An ordered monolayer of the phosphonic acid C12H27O3P (R-PO(OH)2 → RPO3* + H2, R = dodecyl) on Mo(110) (clean surface) (3.58 molecules per square nanometre, with 1 in the computational cell) was studied in rev-vdW-DF2, where its number of gauche bonds in the tails equals 0 per cell, its mean number of bonds to the surface equals 5 per molecule and its mean bond length from the molecule's O to the surface's Mo equals 2.25 Å.

Within harmonic transition-state theory on RPBE//rev-vdW-DF2, the reaction CN* → C* + N* on Si-terminated tetragonal WSi2(112) (remark: the surface itself rearranges; a much lower path may exist) is found to have a log10 of the backward rate constant in s⁻¹ (300 °C, per site at unit coverages) of -7.6.

Within r2SCAN, a Zn atom (bonded to 5 O; to 4 O without the defect; 2.40 Å from the defect) at interstitial H (charge -1; as a hydroxyl; nearest metals Zn at 2.4 Å, Zn at 2.5 Å, In at 2.6 Å, Zn at 3.0 Å and Ga at 3.4 Å) in amorphous form of InGaZnO₄ (remark: such values missed their lab check; a learned potential made the glass; metals trap two of the electrons, and in HSE06 such forms are almost never as stable as charge +1) is found to have a quadrupole coupling C_Q of ⁶⁷Zn of 23.3 MHz and a field-gradient asymmetry η of 0.88.

Within r2SCAN, a Zn atom (bonded to 5 O; to 6 O without the defect; 3.11 Å from the defect) at interstitial H (charge -1; as a hydroxyl; nearest metals Zn at 2.5 Å, Ga at 2.9 Å, In at 2.9 Å, Ga at 2.9 Å and In at 3.0 Å) in amorphous In-Ga-Zn oxide (In:Ga:Zn = 3:1:2) (remark: not checked against measurements; a learned potential made the glass; it may ionize in a larger cell; metals trap two of the electrons, and in HSE06 such forms are almost never as stable as charge +1; without the cell's charged background, about 0.2 eV higher per unit of positive charge; with the core hole its sign may differ) is found to have an initial-state Zn 1s binding-energy shift (relative to its element's mean in the defect-free film) of 0.00 eV and an initial-state Zn 1s binding-energy shift (relative to the same atom without the defect) of 0.34 eV.

atomic H adsorbed on Ni/Si-terminated NiSi(111) precovered with 1.9 (Cp) per nm² (1.54 nm² surface supercell) was studied in rev-vdW-DF2, where its net Bader charge on the adsorbate equals -0.64 e, its work function change on adsorption equals 0.14 eV and its highest harmonic wavenumber of the adsorbate equals 1991 cm-1.

the gas-phase reaction CH3NC(CH3)NCO → CH3C(N)NCO + CH3 was studied in a collision-limit estimate on ωB97M(2)//PBE0-D3(BJ) with Lindemann falloff (remark: not checked against measurements), where its log10 of an upper bound on the rate constant in s⁻¹ (300 °C, in 100 Pa of N2) equals -12.1.

CH₃C(C)CC(CH₃)CHO(ads) on Ru(10-11) was studied in RPBE//rev-vdW-DF2 (remark: the same calculation in rev-vdW-DF2 missed its lab check), where its formation energy (against CH4(g), H2O(g) and H2(g)) equals 7.76 eV.

Within PBEsol ΔSCF on r2SCAN+rVV10 geometries, a C atom (bonded to 2 H, C and Al, and to Co of the surface) of intact adsorbed AlEt3 on (111)-oriented CoSi₂ with a bare surface ending in the atomic planes Si, Co, Si (adsorbed at a surface density of 0.91 × 10¹⁴ per cm²) (remark: its lab check passed, but had no case like this; at best metastable, as a reacted form is lower) is found to have a core-level C 1s binding energy (from the Fermi level, calibrated to one measured line) of 284.12 eV.